{"formula": "Cs2NaTlF6", "sg": "Fm-3m, cubic", "case": "neutral cesium vacancy (V_Cs), 40 atoms per supercell", "xc": "PBEsol+D3(BJ)", "total magnetic moment per cell [μB]": 1, "maximum local spin moment [μB]": 0.040}
{"formula": "Cd2HgS2Se", "sg": "I-4m2, tetragonal", "case": "arsenic-for-sulfur substitution (As_S), sublattice concentration 1/10", "xc": "TASK", "remark": "doubtful", "total magnetic moment per cell [μB]": 0.323, "maximum local spin moment [μB]": 0.063}
{"formula": "TiNb7Al4C4", "sg": "P3m1, trigonal", "case": "germanium-for-carbon substitution (Ge_C) (site 2 of 4), 6.25% Ge doping", "xc": "vdW-DF3-opt1", "DOS near EF (about ±0.4 eV) [states/eV per atom]": 0.382}
{"formula": "SrCO3", "sg": "Ama2", "case": "(110) surface, 5.4 Å film", "xc": "HISS", "electron affinity χ [eV]": 1.74}
{"formula": "PdCu5", "sg": "Cmmm", "case": "(100) surface, 5.5 Å film", "xc": "r2SCAN+SOC", "remark": "doubtful: it includes the strain energy of another functional's geometry", "surface energy per unit area [J m⁻²]": 1.75}
{"formula": "Pd5Ag2", "sg": "C2/c, monoclinic", "case": "(100) surface plane, 12.3 Å thin film", "xc": "HISS", "WF [eV]": 5.02}
{"formula": "CaCo2SiGe", "sg": "I4mm, tetragonal", "case": "tin-for-silicon substitution (Sn_Si), sublattice concentration 1/5", "xc": "DFT-LDA", "DOS near EF (about ±0.4 eV) [states/eV per atom]": 0.589}
{"formula": "tetragonal perovskite potassium metaniobate", "xc": "GGA-PBEsol", "lattice constant a [angstrom]": 3.970, "c-axis lattice parameter [angstrom]": 4.061, "observed": "a = 3.997, c = 4.064 Å (tetragonal, phase above 224 C)"}